Calculated properties

Crystal & Space group & Case & Theory & Remark & Result \\
\hline
hexagonal La$_2$O$_3$ & P-3m1 & C$_{\mathrm{La}}$ center, total magnetic moment 3 μB for q = +4 and 2 μB for q = +3, metastable configuration at q = +3 & DD-r²SCAN & it has rearranged away from the named sites; the same atoms are lower as another defect; the spin is unsure; from an extrapolated curve; such values missed their lab check & Franck–Condon energy E$_{FC}$ in final charge state +4, from the ground-state geometry of initial charge state +3 1.08 eV; S (q = +4, from the q = +3 geometry) 40 \\
Ge & - & N$_{\mathrm{Ge}}$–In$_{\mathrm{Ge}}$ complex, at the measured lattice, charge 0, C3v symmetry, local vibrational mode: the 2nd highest of 2 & DFT-HSE06 & - & ω$_{harm}$ (64-site cell, 1 k-point) 423 cm⁻¹ \\